1. the reaction AlH2(hfac)* → AlH2* + hfac* on Ru(0001), hfac: hexafluoroacetylacetonate: r²SCAN+rVV10//rev-vdW-DF2 (remark: the same calculation in rev-vdW-DF2 missed its lab check) activation energy from the adsorbed reactant 1.27 eV, apparent activation barrier, referenced to the gas-phase reactant -3.28 eV